DFT-LDA predicts that BiGeSc2Te2Y2 [No. 10] (remark: doubtful: it includes the strain energy of another functional's geometry) has a mixing energy relative to Sc4GeBiTe2 and Y4GeBiTe2 in the P2/m structure of 43.46 meV per atom.